DFT results

α-cristobalite SiO2(101) with 4.9 single silanols per nm², band of the bend of OH bonded to Si (mixed with the Si-O stretch of OH bonded to Si; the 3rd highest in wavenumber of 3 such; 2 modes per cell) at the reacting site before the step Sn-O-H* + HfCl4 → Sn-O-HfCl3* + HCl (earlier: SnCl4 binds at O-H and loses Cl as HCl, then H2O replaces the grafted group's Cl with OH, releasing HCl (three times)), 1.6 nm² cell; rev-vdW-DF2 (remark: such values missed their lab check in r2SCAN+rVV10); intensity-weighted ⟨ν̃_harm⟩ 863 1/cm